DFT results

Calculations on monoclinic Ag₂AuZn₂ (space group C2/m) with r²SCAN yield a L* (CIELAB colour) of 90, a CIELAB a* (+ red, − green) of 0.00, a colour coordinate b* of 15 and a CIELAB chroma C* of 15.
Calculations on Ag3Bi3ZrS8 (space group R-3m) with r²SCAN yield a ratio of bulk to shear moduli (K/G) of 3.11, a longitudinal acoustic velocity of 3.69 km s⁻¹, a sound velocity v_T (shear mode) of 1.75 km s⁻¹, a mean sound velocity v_m of 1.97 km s⁻¹, a Debye characteristic temperature of 206 K and a theoretical minimum κ_L of 0.49 W/m-K.
Calculations on monoclinic C₄HClN₂S₂ (space group P2₁/c) with r2SCAN+SOC yield a VB spin splitting of 0.00 meV, a linear-in-k valence-band spin-splitting parameter of 0.00 eV Å, a conduction-band spin splitting of 0.00 meV and a conduction-band spin-splitting constant α of 0.00 eV Å.
With r2SCAN+U+rVV10, we obtain for monoclinic Cs₂RbTiCl₆ (space group C2/m) an effective mass of electrons of 5.80 mₑ.